Calculated properties

Calculations on the gas-phase ligand exchange Ta((CH3)3CN)(N(CH3)2)3 + Al(CH3)3 → Ta((CH3)3CN)(N(CH3)2)2(CH3) + Al(N(CH3)2)(CH3)2 with ωB97M-V//ωB97X-D3(BJ) yield an Eckart tunnelling correction κ for the highest-energy TS at 100 °C of 1, an Eckart tunnelling correction κ for the highest-energy TS at 200 °C of 1, an Eckart tunnelling correction κ for the highest-energy TS at 300 °C of 1 and an Eckart tunnelling correction κ for the highest-energy TS at 400 °C of 1.
Calculations on the gas-phase oxidative addition Rh(C2H4)2(acac) + HBr → RhH(C2H4)2(acac)Br (acac: acetylacetonate) with ωB97M-V//ωB97X-D3(BJ) yield an Eckart tunnelling correction κ for the highest-energy TS at 100 °C of 1.2, an Eckart tunnelling correction κ for the highest-energy TS at 200 °C of 1.1, an Eckart tunnelling correction κ for the highest-energy TS at 300 °C of 1.1 and an Eckart tunnelling correction κ for the highest-energy TS at 400 °C of 1.
Calculations on the gas-phase formation of Ru(OOH)F4 and HF from RuF5 and H2O2 by protonolysis with ωB97M-V//ωB97X-D3(BJ) (ωB97X-V for some structures) yield an Eckart tunnelling correction κ for the highest-energy TS at 100 °C of 1, an Eckart tunnelling correction κ for the highest-energy TS at 200 °C of 1, an Eckart tunnelling correction κ for the highest-energy TS at 300 °C of 1 and an Eckart tunnelling correction κ for the highest-energy TS at 400 °C of 1.
With ωB97M-V//ωB97X-D3(BJ), we obtain for the gas-phase oxidative addition of GeH4 to Ru(CO)3 to form RuH(GeH3)(CO)3 an Eckart tunnelling correction κ for the highest-energy TS at 100 °C of 1, an Eckart tunnelling correction κ for the highest-energy TS at 200 °C of 1, an Eckart tunnelling correction κ for the highest-energy TS at 300 °C of 1 and an Eckart tunnelling correction κ for the highest-energy TS at 400 °C of 1.
With ωB97M-V//ωB97X-D3(BJ), we obtain for the gas-phase formation of TaCl2I3 and CH4 from Ta(CH3)Cl2I2 and HI by protonolysis an Eckart tunnelling correction κ for the highest-energy TS at 100 °C of 1, an Eckart tunnelling correction κ for the highest-energy TS at 200 °C of 1, an Eckart tunnelling correction κ for the highest-energy TS at 300 °C of 1 and an Eckart tunnelling correction κ for the highest-energy TS at 400 °C of 1.
Calculations on the gas-phase formation of Ta(CH3O)2(CH3)Cl2 and CH4 from Ta(CH3O)(CH3)2Cl2 and CH3OH by protonolysis with ωB97M-V//ωB97X-D3(BJ) yield an Eckart tunnelling correction κ for the highest-energy TS at 100 °C of 2.7, an Eckart tunnelling correction κ for the highest-energy TS at 200 °C of 1.8, an Eckart tunnelling correction κ for the highest-energy TS at 300 °C of 1.5 and an Eckart tunnelling correction κ for the highest-energy TS at 400 °C of 1.4.
With ωB97M-V//ωB97X-D3(BJ), we obtain for the gas-phase abstraction MoH2(EtCp)2 + OH → MoH2(cyclo[C(CHCH3)CHCHCHCH])(EtCp) + H2O an Eckart tunnelling correction κ for the highest-energy TS at 100 °C of 1, an Eckart tunnelling correction κ for the highest-energy TS at 200 °C of 1, an Eckart tunnelling correction κ for the highest-energy TS at 300 °C of 1 and an Eckart tunnelling correction κ for the highest-energy TS at 400 °C of 1.
With ωB97M-V//ωB97X-D3(BJ), we obtain for the gas-phase formation of MoO2(CH3O)2 and HCl from MoO2(CH3O)Cl and CH3OH by protonolysis an Eckart tunnelling correction κ for the highest-energy TS at 100 °C of 1.3, an Eckart tunnelling correction κ for the highest-energy TS at 200 °C of 1.2, an Eckart tunnelling correction κ for the highest-energy TS at 300 °C of 1.1 and an Eckart tunnelling correction κ for the highest-energy TS at 400 °C of 1.1.
Calculations on SnH2Cl2 + SiH4 → SnH3Cl + SiH3Cl (gas-phase ligand exchange) with ωB97M-V//ωB97X-D3(BJ) yield an Eckart tunnelling correction κ for the highest-energy TS at 100 °C of 1.1, an Eckart tunnelling correction κ for the highest-energy TS at 200 °C of 1, an Eckart tunnelling correction κ for the highest-energy TS at 300 °C of 1 and an Eckart tunnelling correction κ for the highest-energy TS at 400 °C of 1.
With ωB97M-V//ωB97X-D3(BJ), we obtain for the gas-phase ligand exchange Hf(N(CH3)2)4 + Si2H6 → HfH(N(CH3)2)3 + CH3N(CH3)SiH2SiH3 an Eckart tunnelling correction κ for the highest-energy TS at 100 °C of 1, an Eckart tunnelling correction κ for the highest-energy TS at 200 °C of 1, an Eckart tunnelling correction κ for the highest-energy TS at 300 °C of 1 and an Eckart tunnelling correction κ for the highest-energy TS at 400 °C of 1.
Calculations on the gas-phase ligand exchange Cu(acac)2 + SiH(CH3)3 → CuH(acac) + Si(CH3)3(OC(CH3)(CHC(CH3)(O))) (acac: acetylacetonate) with ωB97M-V//ωB97X-D3(BJ) yield an Eckart tunnelling correction κ for the highest-energy TS at 100 °C of 1, an Eckart tunnelling correction κ for the highest-energy TS at 200 °C of 1, an Eckart tunnelling correction κ for the highest-energy TS at 300 °C of 1 and an Eckart tunnelling correction κ for the highest-energy TS at 400 °C of 1.
Calculations on the gas-phase abstraction Rh(MeCp)(chd) + NH2 → Rh(cyclo[C(CH2)CHCHCHCH])(chd) + NH3 (chd: 1,3-cyclohexadiene) with ωB97M-V//ωB97X-D3(BJ) yield an Eckart tunnelling correction κ for the highest-energy TS at 100 °C of 6.8, an Eckart tunnelling correction κ for the highest-energy TS at 200 °C of 3.3, an Eckart tunnelling correction κ for the highest-energy TS at 300 °C of 2.2 and an Eckart tunnelling correction κ for the highest-energy TS at 400 °C of 1.8.
With ωB97M-V//ωB97X-D3(BJ), we obtain for RhCl3 + SiH2Cl2 → RhHCl2 + SiHCl3 (gas-phase ligand exchange) an Eckart tunnelling factor κ for the highest singlet-path TS at 100 °C of 1, an Eckart tunnelling factor κ for the highest singlet-path TS at 200 °C of 1, an Eckart tunnelling factor κ for the highest singlet-path TS at 300 °C of 1 and an Eckart tunnelling factor κ for the highest singlet-path TS at 400 °C of 1.
Calculations on the gas-phase abstraction W((CH3)3CN)2(N(CH3)2)2 + OH → W(CH3C(CH2)(CH3)N)((CH3)3CN)(N(CH3)2)2 + H2O with ωB97M-V//ωB97X-D3(BJ) yield an Eckart tunnelling correction κ for the highest-energy TS at 100 °C of 1, an Eckart tunnelling correction κ for the highest-energy TS at 200 °C of 1, an Eckart tunnelling correction κ for the highest-energy TS at 300 °C of 1 and an Eckart tunnelling correction κ for the highest-energy TS at 400 °C of 1.
Calculations on the gas-phase formation of B(CH3)2(SCH3) and CH4 from B(CH3)3 and CH3SH by protonolysis with ωB97M-V//ωB97X-D3(BJ) yield an Eckart tunnelling correction κ for the highest-energy TS at 100 °C of 2.3, an Eckart tunnelling correction κ for the highest-energy TS at 200 °C of 1.6, an Eckart tunnelling correction κ for the highest-energy TS at 300 °C of 1.4 and an Eckart tunnelling correction κ for the highest-energy TS at 400 °C of 1.3.
Calculations on the gas-phase protolysis Ta((CH3)3CN)(N(CH3)2)3 + N2H4 → Ta((CH3)3CN)(N(CH3)2)2(NH2NH) + HN(CH3)2 with ωB97M-V//ωB97X-D3(BJ) yield an Eckart tunnelling correction κ for the highest-energy TS at 100 °C of 1.8, an Eckart tunnelling correction κ for the highest-energy TS at 200 °C of 1.5, an Eckart tunnelling correction κ for the highest-energy TS at 300 °C of 1.3 and an Eckart tunnelling correction κ for the highest-energy TS at 400 °C of 1.2.
Calculations on the gas-phase oxidative addition of H2S to Rh(CH2CHCH2)(CO)2 to form RhH(CH2CHCH2)(SH)(CO)2 with ωB97M-V//ωB97X-D3(BJ) yield an Eckart tunnelling correction κ for the highest-energy TS at 100 °C of 1.4, an Eckart tunnelling correction κ for the highest-energy TS at 200 °C of 1.2, an Eckart tunnelling correction κ for the highest-energy TS at 300 °C of 1.1 and an Eckart tunnelling correction κ for the highest-energy TS at 400 °C of 1.1.
With ωB97M-V//ωB97X-D3(BJ), we obtain for the gas-phase formation of TaBrI4 and HBr from TaBr2I3 and HI by protonolysis an Eckart tunnelling correction κ for the highest-energy TS at 100 °C of 1.2, an Eckart tunnelling correction κ for the highest-energy TS at 200 °C of 1.1, an Eckart tunnelling correction κ for the highest-energy TS at 300 °C of 1.1 and an Eckart tunnelling correction κ for the highest-energy TS at 400 °C of 1.1.
With ωB97M-V//ωB97X-D3(BJ), we obtain for the gas-phase ligand exchange IrCl(CO)3 + Al(C2H5)3 → Ir(C2H5)(CO)3 + Al(C2H5)2Cl an Eckart tunnelling correction κ for the highest-energy TS at 100 °C of 1, an Eckart tunnelling correction κ for the highest-energy TS at 200 °C of 1, an Eckart tunnelling correction κ for the highest-energy TS at 300 °C of 1 and an Eckart tunnelling correction κ for the highest-energy TS at 400 °C of 1.
Calculations on the gas-phase abstraction SiH(N(CH3)2)3 + CH3 → SiH(N(CH2)(CH3))(N(CH3)2)2 + CH4 with ωB97M-V//ωB97X-D3(BJ) yield an Eckart tunnelling correction κ for the highest-energy TS at 100 °C of 5, an Eckart tunnelling correction κ for the highest-energy TS at 200 °C of 2.6, an Eckart tunnelling correction κ for the highest-energy TS at 300 °C of 1.9 and an Eckart tunnelling correction κ for the highest-energy TS at 400 °C of 1.6.
With ωB97M-V//ωB97X-D3(BJ), we obtain for the gas-phase protolysis Ti(N(CH3)2)3Cp + CH3OH → Ti(N(CH3)2)3(CH3O) + CpH an Eckart tunnelling correction κ for the highest-energy TS at 100 °C of 2.9, an Eckart tunnelling correction κ for the highest-energy TS at 200 °C of 1.9, an Eckart tunnelling correction κ for the highest-energy TS at 300 °C of 1.5 and an Eckart tunnelling correction κ for the highest-energy TS at 400 °C of 1.4.
With ωB97M-V//ωB97X-D3(BJ), we obtain for the gas-phase protolysis HfCl3F + HF → HfCl2F2 + HCl an Eckart tunnelling correction κ for the highest-energy TS at 100 °C of 1, an Eckart tunnelling correction κ for the highest-energy TS at 200 °C of 1, an Eckart tunnelling correction κ for the highest-energy TS at 300 °C of 1 and an Eckart tunnelling correction κ for the highest-energy TS at 400 °C of 1.
Calculations on the reaction CpRh(CO)2(g) + CH3SH(g) → Rh(CH3S)(CO)2(g) + C5H6(g) with ωB97M-V//ωB97X-D3(BJ) yield an Eckart tunnelling correction κ for the highest-energy TS at 100 °C of 1, an Eckart tunnelling correction κ for the highest-energy TS at 200 °C of 1, an Eckart tunnelling correction κ for the highest-energy TS at 300 °C of 1 and an Eckart tunnelling correction κ for the highest-energy TS at 400 °C of 1.
Calculations on the gas-phase silylation YCp3 + SiH4 → Y(SiH3)Cp2 + CpH with ωB97M-V//ωB97X-D3(BJ) yield an Eckart tunnelling correction κ for the highest-energy TS at 100 °C of 1, an Eckart tunnelling correction κ for the highest-energy TS at 200 °C of 1, an Eckart tunnelling correction κ for the highest-energy TS at 300 °C of 1 and an Eckart tunnelling correction κ for the highest-energy TS at 400 °C of 1.